DFT-r2SCAN predicts that TiNdGe (P4/nmm, No. 129) has a mass per unit volume of 6.46 g/cm^3, an energy above the lowest-energy combination of other phases of 8 meV/atom and a DOS at the Fermi level of 0.73 per eV per atom.
DFT-r2SCAN predicts that Sn2Ti6O (I4/mmm, No. 139) (spin-paired calculation) has a mass per unit volume of 6.26 g/cm^3, an atomization energy per atom of 5.05 eV per atom and a DOS at the Fermi level of 0.668 per eV per atom.
DFT-r2SCAN predicts that beta1-Ni3Si has a mass per unit volume of 8.17 g/cm^3, an energy above the lowest-energy combination of other phases of -20 meV/atom, an atomization energy per atom of 5.08 eV per atom and a DOS at the Fermi level of 0.51 per eV per atom. Experimentally, Ni3Si (Pm-3m) has a density of 7.91 g/cm³ (X-ray).
DFT-r2SCAN gives Ni12Sc2P7 (P-6, No. 174) a mass per unit volume of 6.82 g/cm^3, an energy above the lowest-energy combination of other phases of -27 meV/atom, an atomization energy per atom of 4.95 eV per atom and a DOS at the Fermi level of 0.52 per eV per atom.
DFT-r2SCAN predicts that GeSb12O20 (I23, No. 197) has a mass per unit volume of 6.22 g/cm^3, an energy above the lowest-energy combination of other phases of 64 meV/atom and an atomization energy per atom of 4.14 eV per atom.
r2SCAN+U predicts that HfV2O6 (C2/m) has a mass per unit volume of 5.10 g/cm^3 and an energy above the lowest-energy combination of other phases of 53 meV/atom.
DFT-r2SCAN gives Hf8C3N2 (C2/m, No. 12) a mass per unit volume of 12.86 g/cm^3, an energy above the lowest-energy combination of other phases of 19 meV/atom, an atomization energy per atom of 7.56 eV per atom and a DOS at the Fermi level of 0.37 per eV per atom.
DFT-r2SCAN gives HgScLa (P4/nmm, No. 129) a mass per unit volume of 7.47 g/cm^3, an energy above the lowest-energy combination of other phases of -1 meV/atom and a DOS at the Fermi level of 0.51 per eV per atom.
r2SCAN+rVV10 gives In2Cd3Se6 (R3, No. 146) a mass per unit volume of 5.46 g/cm^3, an energy above the lowest-energy combination of other phases of 21 meV/atom and an atomization energy per atom of 3.01 eV per atom.
DFT-r2SCAN gives GaNi6Ti (P4/mmm, No. 123) a mass per unit volume of 8.72 g/cm^3, an energy above the lowest-energy combination of other phases of -3 meV/atom, an atomization energy per atom of 4.79 eV per atom and a DOS at the Fermi level of 0.60 per eV per atom.
r2SCAN+rVV10 predicts that GeOHBr (P-1, No. 2) has a mass per unit volume of 3.98 g/cm^3, an energy above the lowest-energy combination of other phases of 47 meV/atom and an atomization energy per atom of 3.61 eV per atom.
DFT-r2SCAN predicts that CuRhZr (Cmcm, No. 63) has a mass per unit volume of 8.86 g/cm^3, an energy above the lowest-energy combination of other phases of 10 meV/atom, an atomization energy per atom of 5.59 eV per atom and a DOS at the Fermi level of 0.64 per eV per atom.
DFT-r2SCAN gives Rh5Fe2Ge (P4/mmm, No. 123) a mass per unit volume of 10.76 g/cm^3, an energy above the lowest-energy combination of other phases of 84 meV/atom, an atomization energy per atom of 5.26 eV per atom and a DOS at the Fermi level of 0.72 per eV per atom.
DFT-r2SCAN gives tetragonal ZrO2 a mass per unit volume of 6.04 g/cm^3, an energy above the lowest-energy combination of other phases of 27 meV/atom and an atomization energy per atom of 7.51 eV per atom. When it is measured, the density is 6.1 g/cm³ (tetragonal, theoretical density). When ZrO2 (monoclinic, P21/c) is measured, the cohesive energy is 7.562 eV per atom (0 K).
DFT-r2SCAN predicts that HfTaAlC (P63mc) has a mass per unit volume of 10.84 g/cm^3, an energy above the lowest-energy combination of other phases of 27 meV/atom, an atomization energy per atom of 7.08 eV per atom and a DOS at the Fermi level of 0.29 per eV per atom.
DFT-r2SCAN predicts that SnCd2GeP4 (I-4, No. 82) has a mass per unit volume of 4.68 g/cm^3, an energy above the lowest-energy combination of other phases of 4 meV/atom and an atomization energy per atom of 3.02 eV per atom.
r2SCAN+rVV10 gives Ti5Te4 (I4/m, No. 87) a mass per unit volume of 6.17 g/cm^3, an energy above the lowest-energy combination of other phases of -73 meV/atom, an atomization energy per atom of 4.64 eV per atom and a DOS at the Fermi level of 0.49 per eV per atom.
DFT-r2SCAN predicts that Al3MgNa (I-4m2, No. 119) has a mass per unit volume of 1.91 g/cm^3, an energy above the lowest-energy combination of other phases of 81 meV/atom, an atomization energy per atom of 2.65 eV per atom and a DOS at the Fermi level of 0.30 per eV per atom.
r2SCAN+rVV10 predicts that Sc3YS6 (R-3, No. 148) has a mass per unit volume of 3.07 g/cm^3, an energy above the lowest-energy combination of other phases of 121 meV/atom and an atomization energy per atom of 5.70 eV per atom.
DFT-PBEsol predicts that Nb25Ba4O40 (P2/m, No. 10) has a mass per unit volume of 6.60 g/cm^3, an energy above the lowest-energy combination of other phases of 14 meV/atom and a DOS at the Fermi level of 0.17 per eV per atom.
r2SCAN+rVV10 predicts that AlHg2AgS4 (I-42m, No. 121) has a mass per unit volume of 5.95 g/cm^3, an energy above the lowest-energy combination of other phases of 27 meV/atom and an atomization energy per atom of 3.13 eV per atom.
DFT-HSE06 gives Sc3AsTe3 (I4_132, No. 214) a mass per unit volume of 5.25 g/cm^3 and an energy above the lowest-energy combination of other phases of 23 meV/atom.
DFT-r2SCAN gives Ga11Se16 (P-4m2) a mass per unit volume of 5.50 g/cm^3, an energy above the lowest-energy combination of other phases of 155 meV/atom, an atomization energy per atom of 3.20 eV per atom and a DOS at the Fermi level of 0.12 per eV per atom.
r2SCAN+D4 gives Bi2Ge2S5 (P-3m1, No. 164) a mass per unit volume of 5.65 g/cm^3 and an energy above the lowest-energy combination of other phases of 90 meV/atom.